When Pd on Cu's site in amorphous Cu50Zr50 (mean over sites) is calculated with PBEsol on r2SCAN geometries (remark: not checked against measurements; a learned potential made the glass; sites were chosen for an easy hop of the host's atom), the defect-pair binding energy with a neighbouring V_Cu (positive: attractive, negative: repulsive) is 0.13 eV.
We ran PBEsol on r2SCAN geometries on Ta on Cu's site in amorphous Cu50Ta50 (mean over sites) (remark: not checked against measurements; a learned potential made the glass; only 1 site gave a value; sites were chosen for an easy hop of the host's atom) and found that its defect-pair binding energy with a neighbouring V_Cu (positive: attractive, negative: repulsive) is -0.13 eV.